Simulation summary

According to evGW0@r2SCAN, orthorhombic lead zirconate has a theoretical band-gap energy of 3.81 eV.

According to HSE06 hybrid DFT, TiIn2FCl4 in No. 123 has a theoretical band-gap energy of 1.87 eV.